At the r2SCAN+rVV10 level, Sr4SnS5 [I4] shows an electron effective mass in the ab plane of 0.42 m_e and an electron effective mass along c of 0.56 m_e.
At the r2SCAN meta-GGA level, Cu7P12S9Br7 [P63mc] shows an electron effective mass along c of 0.76 m_e.
According to r2SCAN+rVV10, NaMgAuTe2 [P2/c] has a conduction-band effective mass normal to the (001) plane of 0.33 m_e, a me* along b of 0.77 m_e and a conduction-band effective mass along a of 0.93 m_e.
At the r2SCAN+rVV10 level, Mg₂CaSb₂ [P3̄m1] shows an electron effective mass in the ab plane of 0.24 m_e and an electron effective mass along c of 1.3 m_e.